Calculated properties

r²SCAN gives an O atom (bonded to 1 In and 2 Zn; 3.64 Å from the defect) at an O vacancy holding one H (charge +1; as H on metal; the missing O was bonded to 1 In and 2 Ga; nearest metals Ga at 1.5 Å, Ga at 2.0 Å, In at 2.5 Å, In at 3.2 Å and Ga at 3.6 Å) in amorphous InGaZnO4 (cooled at 3 K/ps) (remark: such values missed their lab check; a learned potential made the glass; includes a lasting rearrangement of the glass; the sign means little, as η is near 1) an electric quadrupole coupling constant C_Q of the O-17 nucleus of 1.91 MHz and an EFG asymmetry parameter η of 0.95.